Computed values

crystal  case  theory  remark  result
a free-standing (111) film of 2 cation layers cut from polar orthorhombic (Pca21) ZrO2  polar axis c, bare  one-shot HSE06 on r2SCAN+rVV10 orbitals and geometries  this method missed its lab check; the k-mesh can miss a band edge  IE from the bulk valence band edge (P⁺ face) 7.83 eV; bulk-referenced IP on the negative side of the polarization 8.18 eV
free-standing (-111) slab of monoclinic (P21/c) Hf0.5Zr0.5O2 with 6 cation layers  Hf and Zr in alternate planes, bare, doped with 2 N for O and 1 O vacancy per 44 Å² cell, dopants in the outermost cation layer  one-shot HSE06 on r2SCAN+rVV10 orbitals and geometries  not checked against measurements; the k-mesh can miss a band edge  IP (surface near the dopants) 6.48 eV; ionization energy at the surface far from the dopants 7.41 eV; electron affinity χ on the dopant side 1.68 eV; electron affinity (EA) at the face farther from the dopants 2.61 eV; computed band gap E_g (counting any surface states) 4.80 eV
a free-standing (110) film of 8 cation layers cut from polar orthorhombic (Pca21) HfO2  polar axis c, with 2 H2O taken up on each face per 36 Å² cell  r2SCAN+rVV10  the same calculation in HSE06 missed its lab check; sensitive to the arrangement of H; the k-mesh can miss a band edge  bulk-referenced ionization potential (average of the two surfaces) 6.76 eV